Crystal, Case, Method, Remark, Result
reaction of Ir(CH2CHCH2)(CO)3 with CH3OH to form Ir(CH3O)(CO)3 and CH3CHCH2 in the gas phase, -, PW6B95-D3(BJ)//ωB97X-D3(BJ), the same calculation in ωB97M-V missed its lab check on transition metals' reaction enthalpies, molar reaction enthalpy Δ_rH at T = 298 K 26.5 kJ/mol
complex of one oxygen vacancy and 2 hydrogen atoms near the a-HfO2/a-SiO2 interface, 0.3 Å from interface 1 on the amorphous HfO2 side, HSE06, one site in one model; the passivant doesn't stay bonded at the defect; this method missed its lab check, "one third of the trace of the 177Hf hyperfine tensor A, atom with the most spin, charge state +3 106.8 MHz"
tetragonal TaNi3, -, PBEsol + Boltzmann transport, the same calculation in r2SCAN missed its lab check, "ρ_a(373 K), phonon-limited 10.8 μΩ·cm; phonon-limited electrical resistivity along c at 373 K 15.9 μΩ·cm; average electrical resistivity over crystal directions at 373 K, phonon scattering only 12.1 μΩ·cm"
amorphous In-Ga-Zn oxide (In:Ga:Zn = 2:1:1), "In atom (bonded to 4 O and 1 H; to 5 O without the defect; 2.17 Å from the defect) at an O vacancy holding one H (charge +1; as H on metal; the missing O was bonded to 3 In and 1 Zn; nearest metals Zn at 1.9 Å, In at 2.2 Å, In at 2.4 Å, In at 2.6 Å and In at 3.5 Å)", HSE06 on r²SCAN geometries, "such values missed their lab check, which had only other elements; a learned potential made the glass", C_Q (e²qQ/h) of ¹¹⁵In 422 MHz